Computed values

cubic Y2O3 in Ia-3, no. 206, Ge-Si pair (Ge_Y–Si_Y), C1 geometry, q = +2
functional: PBEsol at r²SCAN's lattice
mean separation of the defect's silicon atom from 4 neighbouring oxygen atoms: 1.697 Å

wurtzite ZnO in P63mc, no. 186, Na-Si pair (Na_Zn–Si_Zn), C1 geometry, q = +1
functional: r²SCAN
mean separation of the defect's silicon atom from 4 neighbouring oxygen atoms: 1.658 Å
net integrated spin magnetization: 0 Bohr magnetons

ordered Hf0.5Zr0.5O2 in Pc, no. 7, Ga-Si pair (Ga_Hf–Si_Hf), polar orthorhombic phase, alternating Hf and Zr (001) layers, charge state -1, C1 symmetry
functional: HSE06 at r²SCAN's lattice
mean separation of the defect's silicon atom from 4 neighbouring oxygen atoms: 1.656 Å

polar orthorhombic HfO2 in Pca21, no. 29, Si-vacancy pair (Si_Hf–v_O), charge state +2, 3-fold coordinated O site, C1 symmetry
functional: r²SCAN
remark: the structure may be metastable in r2SCAN
mean separation of the defect's silicon atom from 4 neighbouring oxygen atoms: 1.683 Å
net integrated spin magnetization: 0 Bohr magnetons

A-La2O3, Si-Si pair (Si_La–Si_La), charge state 0, C1 symmetry, close to Cs
functional: r²SCAN
mean Si–O distance over 4 neighbors of the defect Si with the shorter nearest-O distance: 1.657 Å
mean Si–O distance over 2 neighbors of the defect Si with the longer nearest-O distance: 1.719 Å
net integrated spin magnetization: 0 Bohr magnetons

monoclinic ZrO2 in P21/c, no. 14, Si-vacancy pair (Si_Zr–v_O), C1-symmetry pair on oxygen sites with coordination numbers 4 and 3, Q = +2 e
functional: PBEsol at r²SCAN's lattice
mean separation of the defect's silicon atom from 4 neighbouring oxygen atoms: 1.693 Å